First-principles data

Within MACE-MPA-0+D3(BJ) (machine-learned potential), a P atom occupying a N lattice site (PN) in tetragonal CaSnN2 (space group I-42d, no. 122) (site fraction 1/16) is found to have a substitution energy of 0.37 eV.
Within r2SCAN+rVV10, a B atom occupying a Ge lattice site (BGe) in stannite Cu2CoGeS4 (site fraction 1/4) (remark: not the ground state; doubtful: it includes the strain energy of another functional's geometry) is found to have a substitution energy of 0.28 eV.